{"compound": "IrMnZr2", "space_group": "No. 123", "method": "r2SCAN", "400–700 nm absorption cross section per volume of a sphere in water in the small-particle limit [μm²/μm³]": 16, "700–1350 nm absorption cross section per volume of a sphere in water in the small-particle limit [μm²/μm³]": 5.2}
{"compound": "AlCaGa2Zn", "space_group": "No. 119", "method": "r2SCAN", "400–700 nm absorption cross section per volume of a sphere in water in the small-particle limit [μm²/μm³]": 9.9, "700–1350 nm absorption cross section per volume of a sphere in water in the small-particle limit [μm²/μm³]": 6.4}
{"compound": "BaPd2Sr2", "space_group": "No. 36", "method": "r²SCAN+rVV10", "400–700 nm absorption cross section per volume of a sphere in water in the small-particle limit [μm²/μm³]": 28, "700–1350 nm absorption cross section per volume of a sphere in water in the small-particle limit [μm²/μm³]": 8.5}
{"compound": "La3TiP5", "space_group": "P63/mcm", "method": "r2SCAN", "400–700 nm absorption cross section per volume of a sphere in water in the small-particle limit [μm²/μm³]": 13, "700–1350 nm absorption cross section per volume of a sphere in water in the small-particle limit [μm²/μm³]": 4.5}
{"compound": "BaSn6Bi2", "space_group": "C2/m", "method": "r²SCAN+rVV10", "400–700 nm absorption cross section per volume of a sphere in water in the small-particle limit [μm²/μm³]": 11, "700–1350 nm absorption cross section per volume of a sphere in water in the small-particle limit [μm²/μm³]": 3.1}
{"compound": "CoPdRh2O6", "space_group": "Cmmm", "method": "r²SCAN+U", "400–700 nm absorption cross section per volume of a sphere in water in the small-particle limit [μm²/μm³]": 8.4, "700–1350 nm absorption cross section per volume of a sphere in water in the small-particle limit [μm²/μm³]": 9.0}
{"compound": "AgCaPt", "space_group": "No. 63", "method": "r2SCAN", "400–700 nm absorption cross section per volume of a sphere in water in the small-particle limit [μm²/μm³]": 24, "700–1350 nm absorption cross section per volume of a sphere in water in the small-particle limit [μm²/μm³]": 6.4}
{"compound": "La2MgSb2", "space_group": "P4/mbm", "method": "r²SCAN+rVV10", "400–700 nm absorption cross section per volume of a sphere in water in the small-particle limit [μm²/μm³]": 13, "700–1350 nm absorption cross section per volume of a sphere in water in the small-particle limit [μm²/μm³]": 3.4}